crystal; symmetry; case; theory; remark; surface energy [J/m²]
Ba2CuS3; Pnma; (001) surface; r²SCAN; -; 0.5
LaZn3Ge; Cmcm; (130) surface; r²SCAN; -; 1.1
In7BSe20 (010) surface; Cm, #8; -; r2SCAN+rVV10; perhaps lowered by a distortion; 0.4
DyPtAs (10-13) surface; P63/mmc, #194; -; r²SCAN; -; 1.2